We ran mBEEF on YGa₃As₂N₂ (Pmm2) (remark: doubtful: it includes the strain energy of another functional's geometry) and found that its ΔE_mix vs. Pmm2 YGa₃N₄ and Pmm2 YGa₃As₄ is 138.8 meV per atom. We ran r2SCAN on Y₂Ga₆As₃N₅ (Amm2) (remark: doubtful: the cell and its end members may not have kept one structure) and found that its ΔE_mix vs. Pmm2 YGa₃N₄ and Pmm2 YGa₃As₄ is 112.7 meV per atom.